Calculated properties

Formula; Space group; System; Theory; Remark; Surface energy [J/m²]; experiment
MgO; Fm-3m; (110) surface, 13.5 Å film; DFT (LDA); -; 2.72; MgO (Fm-3m): mean surface energy = 1 J/m² (298 K, in vacuum)
KHg2(110); Imma; 6.5 Å film; DFT (LDA); doubtful: it includes the strain energy of another functional's geometry; 0.43; -
CsScF4(100); I-4m2; 12.2 Å film; DFT-PBEsol; -; -0.10; -
Si2CGe(010); Cm; 6.8 Å film; DFT (LDA); doubtful: it includes the strain energy of another functional's geometry; 1.31; -
magnesium tungstate(110); I41/amd; 7.1 Å film; PET-MAD-S 1.6 (machine-learned potential); -; 0.71; -
Hg3O2Cl2; P21/c; (010) surface, 10.6 Å film; DFT-PBE; doubtful: the cells may differ in a second way, such as a distortion that only some of them made, so their differences needn't come from the stated change; -0.02; -
ordered Hg0.5Zn0.5S(11-20); P3m1; 7.9 Å film; DFT (LDA); doubtful: it includes the strain energy of another functional's geometry; 0.46; -
ordered Cd0.5Hg0.5S(11-20); R3m; 8.4 Å film; r2SCAN+SOC; doubtful: it includes the strain energy of another functional's geometry; 0.33; -